Calculated properties

ωB97M-V/SMD//B3LYP-D4 run on Si–O bond cleavage in Si(OH)3-OSiH3 (a cluster model of SiO2) by NH3 in aqueous solution, 3 extra explicit H2O, [etchant] = 1 M, associative pathway (remark: this method missed its lab check) finished: reactant-complex free energy at 25 °C, referenced to the free reactants = 25.0 kJ mol⁻¹, G_rel of the 1st TS (forming Si–N bond, 25 °C, zero at separated reactants) = 50.7 kJ mol⁻¹, G(adduct intermediate) − G(separated reactants) at 25 °C = 40.2 kJ mol⁻¹, free energy of the second transition state (Si–O bond breaking) relative to the isolated reactants at 25 °C = 114.7 kJ mol⁻¹, Gibbs free energy of the product complex relative to the separated reactants at 25 °C = 79.9 kJ mol⁻¹
DLPNO-CCSD(T)/CBS//B3LYP-D4 plus ωB97M-V/SMD solvation run on the aqueous cleavage of the Si-Si bond of Si(SiH3)F2-SiH3 (a cluster model of silicon) by water (helped by F⁻), 3 further explicit waters, etchant at 1 mol/L, associative path (remark: this method missed its lab check) finished: reactant-complex free energy at 25 °C, referenced to the free reactants = 29.5 kJ mol⁻¹, Gibbs activation energy ΔG‡ of TS1 measured from the separate reactants (2 H transfers with formation of the Si-O bond, 25 °C) = 54.1 kJ mol⁻¹, G_rel of the 1st intermediate (adduct, T = 25 °C, referenced to separated reactants) = 16.9 kJ mol⁻¹, relative Gibbs energy of TS2 (Si-Si cleavage, 25 °C, separated reactants = 0) = 68.1 kJ mol⁻¹, G(INT2) − G(separated reactants) at 25 °C (bond broken, new group on the center) = 53.5 kJ mol⁻¹, Gibbs free energy of the product complex relative to the separated reactants at 25 °C = -97.2 kJ mol⁻¹
DLPNO-CCSD(T)/CBS//B3LYP-D4 plus ωB97M-V/SMD solvation run on aqueous Ge–H oxidation of germanium, modeled as a GeH(GeH3)2-H cluster, with H2O2 as the oxidant, etchant conc. 1 M, single-step oxidation, 3 added explicit H₂O (remark: this method missed its lab check) finished: reactant-complex free energy at 25 °C, referenced to the free reactants = 31.6 kJ mol⁻¹, ΔG‡ vs separated reactants (Ge–O and H–O formation, Ge–H and O–O cleavage, transfer of 4 H, 25 °C) = 132.1 kJ mol⁻¹, Gibbs free energy of the product complex relative to the separated reactants at 25 °C = -339.8 kJ mol⁻¹
r²SCAN-D4/SMD//B3LYP-D4 run on Si–O bond-breaking reaction of the SiO2 model cluster Si(OH)F2-OSiH3 with HF and HCl in water, associative mechanism, 3 additional explicit waters, preformed etchant complex at 1 mol/L (remark: this method missed its lab check) finished: reactant-complex free energy at 25 °C, referenced to the free reactants = 19.0 kJ mol⁻¹, G_rel of the Si–F bond-forming, H-transfer transition state TS1 (25 °C, zero at separated reactants) = 42.3 kJ mol⁻¹, G(adduct intermediate) − G(separated reactants) at 25 °C = 23.8 kJ mol⁻¹, relative Gibbs energy of TS2 (Si-O cleavage and H transfer, 25 °C, separated reactants = 0) = 41.5 kJ mol⁻¹, Gibbs free energy of the product complex relative to the separated reactants at 25 °C = 14.9 kJ mol⁻¹
ωB97M-V/C-PCM//B3LYP-D4 run on the aqueous cleavage of the Si-O bond of Si(CH3)3-OH (a cluster model of a low-k organosilicate) by HF with H3O⁺, 3 further explicit waters, etchant at 1 mol/L, its parts already together, direct path with no adduct (remark: this method missed its lab check) finished: reactant-complex free energy at 25 °C, referenced to the free reactants = 24.1 kJ mol⁻¹, ΔG(TS) vs. isolated reactants at 25 °C (Si–F formation, Si–O scission, 3 H transfers) = 53.6 kJ mol⁻¹, Gibbs free energy of the product complex relative to the separated reactants at 25 °C = -9.5 kJ mol⁻¹
r²SCAN-D4/SMD//B3LYP-D4 run on aqueous reaction in which F⁻ breaks the Ge-Ge bond of the Ge model cluster GeH2(OH)-GeH3, 3 extra explicit H2O, [etchant] = 1 M, associative pathway (remark: this method missed its lab check) finished: reactant-complex free energy at 25 °C, referenced to the free reactants = 24.5 kJ mol⁻¹, G_rel of the 1st intermediate (adduct, T = 25 °C, referenced to separated reactants) = 45.1 kJ mol⁻¹, relative Gibbs energy of TS2 (Ge-Ge cleavage, 25 °C, separated reactants = 0) = 109.5 kJ mol⁻¹, G(INT2) − G(separated reactants) at 25 °C (bond broken, new group on the center) = 104.4 kJ mol⁻¹, free energy of the third intermediate, with the bond cleaved and a new group attached to the centre, with respect to the isolated reactants at 25 °C = 107.9 kJ mol⁻¹, fourth transition-state free energy with respect to infinitely separated reactants (hydrogen transfer, 25 °C) = 110.2 kJ mol⁻¹
ωB97M-V/C-PCM//B3LYP-D4 run on Si(GeH3)2F-H + CH3CO3H reaction in water (Si-H bond oxidation, SiGe cluster model), 3 extra explicit H2O, [etchant] = 1 M, multistep oxidation pathway (remark: this method missed its lab check) finished: reactant-complex free energy at 25 °C, referenced to the free reactants = 29.0 kJ mol⁻¹, Gibbs activation energy ΔG‡ of TS1 measured from the separate reactants (2 H transfers with formation of the Si-O bond, 25 °C) = 49.8 kJ mol⁻¹, G(adduct intermediate) − G(separated reactants) at 25 °C = 52.0 kJ mol⁻¹, ΔG(25 °C) for separated reactants → TS2 (Si–H and O–O cleavage with H–O formation and H transfer) = 97.0 kJ mol⁻¹, Gibbs free energy of the product complex relative to the separated reactants at 25 °C = -416.0 kJ mol⁻¹
ωB97M-V/SMD//B3LYP-D4 run on OH⁻-induced splitting of Hf(OH)3-OHf(OH)3 (HfO2 model cluster) at its Hf–O bond under aqueous conditions, 1 further explicit water, etchant at 1 mol/L, hydrolysis (remark: this method missed its lab check; includes the metal's uptake of water; the metal may hold too few waters; with so few waters the separated reactants lie too high, so the etchant seems too reactive; forms with a further bridge, which can be much lower, were left out) finished: reactant-complex free energy at 25 °C, referenced to the free reactants = -108.1 kJ mol⁻¹, Gibbs free energy of activation for Hf–O bond cleavage at 25 °C relative to the separated reactants = -48.8 kJ mol⁻¹, Gibbs free energy of the product complex relative to the separated reactants at 25 °C = -50.3 kJ mol⁻¹
PBE0-D3(BJ)/SMD//B3LYP-D4 run on attack of aqueous H3PO4 on Si(SiH3)3–H (molecular model of Si) with Si–H bond rupture, extra explicit H2O: 3, etchant: 1 mol/L, pathway: direct, no adduct (remark: this method missed its lab check) finished: reactant-complex free energy at 25 °C, referenced to the free reactants = 25.3 kJ mol⁻¹, ΔG(separated reactants → TS) at 25 °C for Si–H rupture accompanied by Si–O formation and 2 H transfers = 111.5 kJ mol⁻¹, Gibbs free energy of the product complex relative to the separated reactants at 25 °C = -15.9 kJ mol⁻¹
PBE0-D3(BJ)/SMD//B3LYP-D4 run on splitting of the silicon model compound Si(SiH3)F2-SiH3 at the Si-Si bond by HF in water, 3 extra explicit H2O, [etchant] = 1 M, associative pathway (remark: this method missed its lab check) finished: reactant-complex free energy at 25 °C, referenced to the free reactants = 29.6 kJ mol⁻¹, G_rel of the Si–F bond-forming, H-transfer transition state TS1 (25 °C, zero at separated reactants) = 27.0 kJ mol⁻¹, G(adduct intermediate) − G(separated reactants) at 25 °C = 21.3 kJ mol⁻¹, G_rel of TS2 (Si–Si scission + 2 H transfers, 25 °C, zero at isolated reactants) = 78.1 kJ mol⁻¹, Gibbs free energy of the product complex relative to the separated reactants at 25 °C = -74.5 kJ mol⁻¹
PBE0-D3(BJ)/SMD//B3LYP-D4 run on HF2⁻-induced splitting of Si(OH)3-OSi(OH)3 (SiO2 model cluster) at its Si–O bond under aqueous conditions, 3 extra explicit H2O, [etchant] = 1 M, associative pathway (remark: this method missed its lab check) finished: reactant-complex free energy at 25 °C, referenced to the free reactants = -13.8 kJ mol⁻¹, G_rel of the Si–F bond-forming, H-transfer transition state TS1 (25 °C, zero at separated reactants) = 37.5 kJ mol⁻¹, G_rel of the 1st intermediate (adduct, T = 25 °C, referenced to separated reactants) = 20.0 kJ mol⁻¹, Gibbs free energy of the second transition state (H transfer) relative to the separated reactants at 25 °C = 30.0 kJ mol⁻¹, Gibbs free energy change from the separated reactants to the second intermediate, an adduct, at 25 °C = 28.1 kJ mol⁻¹, TS3 free energy vs. free reactants (Si-O bond rupture, 25 °C) = 36.2 kJ mol⁻¹
PBE0-D3(BJ)/SMD//B3LYP-D4 run on Si–O bond cleavage in Si(OSiH3)(OH)2-OSiH3 (a cluster model of SiO2) by HF in aqueous solution, 3 extra explicit H2O, [etchant] = 1 M, associative pathway (remark: this method missed its lab check) finished: reactant-complex free energy at 25 °C, referenced to the free reactants = 12.6 kJ mol⁻¹, Gibbs activation energy ΔG‡ of TS1 measured from the separate reactants (2 H transfers with formation of the Si-F bond, 25 °C) = 57.4 kJ mol⁻¹, G_rel of the 1st intermediate (adduct, T = 25 °C, referenced to separated reactants) = 44.3 kJ mol⁻¹, Gibbs free energy change from the separated reactants to the second intermediate, an adduct, at 25 °C = 45.6 kJ mol⁻¹, TS3 free energy vs. free reactants (Si-O bond rupture, 25 °C) = 50.0 kJ mol⁻¹, Gibbs free energy of the product complex relative to the separated reactants at 25 °C = 10.9 kJ mol⁻¹